Task: estimate the r²SCAN result for hexagonal Ga3InZn3 (No. 194).
Answer: permittivity at 633 nm (ε1) -44 and permittivity at 633 nm (ε2) 29

Q: What does r²SCAN give for orthorhombic Au2La4N (No. 64)?
A: The permittivity at 633 nm (ε1) is -4.2 and the permittivity at 633 nm (ε2) is 12.